| formula | symmetry | functional | remark | maximum zone-center phonon frequency (no LO-TO splitting) [cm-1] |
|---|---|---|---|---|
| Ag3 Ga1 | Pm3̄m, No. 221 | PET-OMat-S (machine-learned potential) | without LO-TO splitting | 150 |